Calculated properties

At the r2SCAN level, ScMg3Zn8 [R3m, #160] shows an unscreened plasma frequency of 4.37 eV, an RMS Fermi velocity of 5.71 ×10⁵ m/s, a ρ·λ of 16.5 ×10⁻¹⁶ Ω m², a minimum unscreened plasma frequency of 4.27 eV, a max. plasma freq. of 4.42 eV and a ρλ along the most favorable axis of 15.6 ×10⁻¹⁶ Ω m².

At the r2SCAN level, V2W4Al3C3 [C2/c, #15] shows an unscreened plasma frequency of 3.95 eV, an RMS Fermi velocity of 3.36 ×10⁵ m/s, a ρ·λ of 12.1 ×10⁻¹⁶ Ω m², a minimum unscreened plasma frequency of 2.63 eV, a max. plasma freq. of 4.47 eV and a ρλ along the most favorable axis of 9.79 ×10⁻¹⁶ Ω m².

At the r2SCAN level, Rh2TaAl [I4/mmm, #139] shows an unscreened plasma frequency of 3.54 eV, an RMS Fermi velocity of 4.75 ×10⁵ m/s, a ρ·λ of 21.8 ×10⁻¹⁶ Ω m², a minimum unscreened plasma frequency of 2.83 eV, a max. plasma freq. of 4.64 eV and a ρλ along the most favorable axis of 14.5 ×10⁻¹⁶ Ω m².

According to r2SCAN, Ca2Pt4Zn3Ga [P-4m2, #115] has an unscreened plasma frequency of 4.44 eV, an RMS Fermi velocity of 6.42 ×10⁵ m/s, a ρ·λ of 17.1 ×10⁻¹⁶ Ω m², a minimum unscreened plasma frequency of 3.77 eV, a max. plasma freq. of 4.73 eV and a ρλ along the most favorable axis of 15.0 ×10⁻¹⁶ Ω m².

At the r2SCAN level, Cr3Rh3Ir2 [Immm] shows an unscreened plasma frequency of 4.65 eV, an RMS Fermi velocity of 3.75 ×10⁵ m/s, a ρ·λ of 9.48 ×10⁻¹⁶ Ω m², a minimum unscreened plasma frequency of 3.75 eV, a max. plasma freq. of 5.10 eV and a ρλ along the most favorable axis of 8.00 ×10⁻¹⁶ Ω m².

At the r2SCAN level, Nd2BiO2 [I4/mmm] shows an unscreened plasma frequency of 4.37 eV, an RMS Fermi velocity of 11.0 ×10⁵ m/s, a ρ·λ of 28.3 ×10⁻¹⁶ Ω m², a minimum unscreened plasma frequency of 0.21 eV, a max. plasma freq. of 5.35 eV and a ρλ along the most favorable axis of 18.9 ×10⁻¹⁶ Ω m².

At the r2SCAN level, MgNiPt2 [P4/mmm, #123] shows an unscreened plasma frequency of 2.87 eV, an RMS Fermi velocity of 3.03 ×10⁵ m/s, a ρ·λ of 20.6 ×10⁻¹⁶ Ω m², a minimum unscreened plasma frequency of 2.52 eV, a max. plasma freq. of 3.03 eV and a ρλ along the most favorable axis of 19.7 ×10⁻¹⁶ Ω m².

According to r2SCAN, Ba2AuGe3 [P-6m2, #187] has an unscreened plasma frequency of 3.92 eV, an RMS Fermi velocity of 4.50 ×10⁵ m/s, a ρ·λ of 17.6 ×10⁻¹⁶ Ω m², a minimum unscreened plasma frequency of 1.31 eV, a max. plasma freq. of 4.71 eV and a ρλ along the most favorable axis of 12.9 ×10⁻¹⁶ Ω m².